Calculated properties

We ran transition-state theory on r²SCAN+rVV10 on the reaction Mo(CO)5* + H2 → Mo(CO)4(H2)* + CO on OH-terminated amorphous HfO2 (6.7 groups/nm²) with Mo(CO)5* from Mo(CO)6 adsorption (CO given off as the byproduct) (1.19 nm² cell, gas at 10 Pa) (remark: not checked against measurements; one patch of a glass that a learned potential made; the ligand could probably leave far faster unaided) and found that its Arrhenius activation energy at 250 °C, relative to the adsorbed state is 1.20 eV, its log10 of the frequency factor for reaction of the adsorbed molecule in s⁻¹ at 250 °C is 15.4, its log k (base 10, k in s⁻¹) for the surface reaction from the adsorbed state at 250 °C is 3.9, its log10 k_r (reverse reaction, k_r in s⁻¹) at 250 °C is 11.3 and its log10 of the reactive sticking coefficient at 250 °C is -9.5. We ran transition-state theory on optB88-vdW//r²SCAN+rVV10 on the reaction O-H* + MoO2Cl2 → O-MoO2Cl* + HCl at a full inhibitor layer of (dimethylamino)dimethyl(octyl)silane (bound by SiMe2(nOct)(NMe2) + H* → SiC10H23* + C2H7N; 2.8 per nm²), less one molecule per cell, on amorphous SiO2 film surface with an areal OH density of 4.1/nm² (1.45 nm² cell, gas at 10 Pa) (remark: not checked against measurements; one patch of a glass that a learned potential made; the reference layer relaxed to a lower form; the slab has a lower form; with estimated vibrations) and found that its Arrhenius activation energy at 400 °C, relative to the adsorbed state is 0.98 eV, its log k (base 10, k in s⁻¹) for the surface reaction from the adsorbed state at 400 °C is 5.9, its log10 k_r (reverse reaction, k_r in s⁻¹) at 400 °C is 11.9 and its log10 of the reactive sticking coefficient at 400 °C is -6.9. We ran transition-state theory on r²SCAN+rVV10 on the reaction O-H* + HfCl4 → O-HfCl3* + HCl at a full inhibitor layer of 3-hexyne (bound by hexyne + H* → C6H11*; 3.1 per nm²), less one molecule per cell, on TiN(111) covered by a complete O layer continuing the N sublattice, with H on one third of the O atoms (1.62 nm² cell, gas at 10 Pa) (remark: not checked against measurements; the top may be a constrained point on the way into the layer; with estimated vibrations) and found that its Arrhenius activation energy at 250 °C, relative to the adsorbed state is 0.31 eV, its log10 of the frequency factor for reaction of the adsorbed molecule in s⁻¹ at 250 °C is 10.9, its log k (base 10, k in s⁻¹) for the surface reaction from the adsorbed state at 250 °C is 7.9, its log10 k_r (reverse reaction, k_r in s⁻¹) at 250 °C is 3.8 and its log10 of the reactive sticking coefficient at 250 °C is -4.2. When the reaction Ru(EtCp)2 → C14H17Ru* + H* (by C-H scission, on the surface's metal atoms; Ru(EtCp)2 = bis(ethylcyclopentadienyl)ruthenium) at a full inhibitor layer of aniline (bound by aniline → C6H6N* + ½ H2; 3.5 per nm²) on W(110), with half a layer of O in threefold hollows (2×1) (1.70 nm² cell, gas at 10 Pa) is calculated with transition-state theory on optB88-vdW//r²SCAN+rVV10 (remark: not checked against measurements; an unconfirmed saddle; the inhibitors move aside, over an unknown barrier; with estimated vibrations), the Arrhenius activation energy at 250 °C, relative to the adsorbed state is 2.36 eV, the log k (base 10, k in s⁻¹) for the surface reaction from the adsorbed state at 250 °C is -9.3, the log10 k_r (reverse reaction, k_r in s⁻¹) at 250 °C is 10.9 and the log10 of the reactive sticking coefficient at 250 °C is -22.3.